First-principles data

## rutile germanium oxide, Tc-for-Ge substitution (TcGe), spin magnetic moments of 1 and 2 μB in charge states +2 and +1, respectively
DD-r2SCAN results
mass-weighted displacement ΔQ between the charge states (+2/+1): 1.04 amu^½ Å
largest displacement of an atom between the charge states (+2/+1): 0.07 Å

## 4H-carborundum, C–Mg complex (CSi–MgSi), h and k Si sites, moment 2 μB for q = 0 and 1 μB for q = -1, metastable structure for q = -1
r2SCAN results
remark: the spin is unsure
mass-weighted displacement ΔQ between the charge states (0/-1): 0.58 amu^½ Å
largest displacement of an atom between the charge states (0/-1): 0.05 Å

## germanium, Al–In complex (AlGe–InGe), spin magnetic moments of 0 and 1 μB in charge states 0 and -1, respectively
HISS results
remark: the pair isn't bound at some charges
mass-weighted displacement ΔQ between the charge states (0/-1): 2.29 amu^½ Å
largest displacement of an atom between the charge states (0/-1): 0.16 Å

## alpha-quartz silicon dioxide, S–Zr complex (SO–ZrSi), total magnetic moment 1 μB for q = +3 and 0 μB for q = +2, metastable configuration at q = +2
r2SCAN results
remark: it has rearranged away from the named sites; an unsure charge correction
mass-weighted displacement ΔQ between the charge states (+3/+2): 9.77 amu^½ Å
largest displacement of an atom between the charge states (+3/+2): 0.70 Å

## gallium(III) nitride, H–N complex (H_i–N_i), spin magnetic moments of 0 and 1 μB in charge states +2 and +1, respectively
r2SCAN results
remark: the pair isn't bound at some charges; one charge would lose its carrier to a band
mass-weighted displacement ΔQ between the charge states (+2/+1): 1.90 amu^½ Å
largest displacement of an atom between the charge states (+2/+1): 0.16 Å

## interstitial H in the near-interface region of the HfO2/In-terminated InAs(001) system, 2.1 Å into the InAs from interface 1, the upper cation-terminated (001) face of InAs against HfO2, bonded to 1 As at charge +1, bonded to 1 In at charge -1
HSE06 results
remark: one site in one model; one charge is only metastable; this method missed its lab check; includes rebonding
mass-weighted displacement ΔQ between the charge states (+1/-1): 17.6 amu^½ Å

## ordered Hf0.5Zr0.5O2 (space group Pc, No. 7), Mg–vacancy complex (MgHf–VO), at an O site coordinated by 2 Hf and 1 Zr (mean distance 2.11 Å), magnetic moment 0 μB in charge state 0 and 1 μB in charge state -1
HISS results
mass-weighted displacement ΔQ between the charge states (0/-1): 2.95 amu^½ Å
largest displacement of an atom between the charge states (0/-1): 0.24 Å

## cadmium(II) telluride, Cd vacancy (VCd), spin magnetic moments of 0 and 1 μB in charge states 0 and -1, respectively
DD-r2SCAN results
remark: one charge is never the lowest (negative U)
mass-weighted displacement ΔQ between the charge states (0/-1): 19.71 amu^½ Å
largest displacement of an atom between the charge states (0/-1): 0.98 Å

## β-gallia, P-for-O substitution (PO), at the O site with 3 Ga neighbors (average distance 1.91 Å), spin moment 0 μB in the +1 charge state and 1 μB in the 0 charge state, with the +1 charge state in a metastable structure
HISS results
remark: one charge is never the lowest (negative U)
mass-weighted displacement ΔQ between the charge states (+1/0): 6.19 amu^½ Å
largest displacement of an atom between the charge states (+1/0): 0.96 Å

## rutile TiO2 (space group P42/mnm), Mn on Ti's site, net spin 3 μB at charge 0 and 4 μB at charge -1
HISS results
remark: depends on the cell's size
mass-weighted displacement ΔQ between the charge states (0/-1): 1.70 amu^½ Å
largest displacement of an atom between the charge states (0/-1): 0.17 Å

## aluminium nitride, Ge–vacancy complex (GeAl–VN), spin magnetic moments of 0 and 1 μB in charge states -2 and -3, respectively
HISS results
mass-weighted displacement ΔQ between the charge states (-2/-3): 2.93 amu^½ Å
largest displacement of an atom between the charge states (-2/-3): 0.37 Å

## interstitial H near the Si(001)/HfSiO4 interface, 0.1 Å into the Si from interface 1, the upper (001) face of Si against HfSiO4, bonded to 1 O at charge +1, bonded to 1 Si at charge -1
HSE06 results
remark: one site in one model; one charge is only metastable; includes a wider rearrangement of the stack; its rebonding leaves an atom further out short of a bond; not converged with the cell's size; this method missed its lab check; includes rebonding
mass-weighted displacement ΔQ between the charge states (+1/0): 11.1 amu^½ Å